DFT results

Calculations on an In-for-Al substitution (InAl) in AlS3Y4 (space group Cmmm) (1 in every 4 substituted) with PBEsol yield a substitution energy E_sub of -0.11 eV.

With rVV10, we obtain for a Cl-for-S substitution (Cl(S)) (site 4 of 4) in S8TaV2W (space group P-6m2) (1 in every 24 substituted) a substitution energy E_sub of 0.92 eV.